CoSi2 (cobalt disilicide) (Fm-3m), Cu_i center by DFT (PBEsol) (remark: not checked against measurements) => formation energy relative to the most stable Cu site in the extreme Co-rich limit, where a native defect has zero formation energy 0.38 eV, formation energy relative to the most stable Cu site in the extreme Si-rich limit, where a native defect has zero formation energy 1.24 eV, formation energy relative to the most stable Cu site, at the midpoint of the chemical potential range 0.81 eV